Simulation summary

1. Ir₂PuSi₂ (No. 129), +0.75% axial strain in the [110] direction: MACE-MPA-0 (machine-learned potential) (remark: not the ground state) mean atomic volume 17.1 Å^3/atom
2. Zn₂Au₂Pb₃P₄ (No. 164), [112̄0]–[0001] shear strain: +1.2%: WC mean density of states in a window of roughly ±0.4 eV centred on E_F 0.199 states/eV per atom
3. Sn₂ZnCdK₄ (No. 8): DFT-PBEsol relative energy taking the C2/m atomic ordering with 100% unlike-species pairs as zero 0.414 meV/atom
4. PbIn₂Cl₂Br₂ (No. 12), -2.4% biaxial strain parallel to (001): r2SCAN+rVV10 mean atomic volume 32.7 Å^3/atom
5. Mn2GeSe4 (I-42m), -2.4% uniaxial strain along [001], other dimensions held: DFT-PBEsol average nearest-neighbor distance 2.401 Å, shortest Ge–neighbor distance in the first coordination shell 2.389 Å, distance from germanium to the furthest atom in its first coordination sphere 2.389 Å
6. CaB₂Te₄ (No. 87): MS2 mean atomic volume 27.9 Å^3/atom
7. 2H-WSe₂ (No. 194): rev-vdW-DF2 average electron effective mass 0.48 m_e
8. CoNiGeSi (Pm): MACE-MPA-0 (machine-learned potential) incompressibility 164 GPa